Computed values

We ran DFT-PBEsol on Sr-site-substituted SrTiO3 in the perovskite structure (7 Ca per 8 f.u.) (single SQS cell, stress σ = 0, SG Pm, pseudocubic setting with a ≤ b ≤ c) (remark: not checked against measurements; the perovskite cell's tilts and polarity may come from its cation order) and found that its maximum lattice angle deviation from 90° is 0.8 degrees.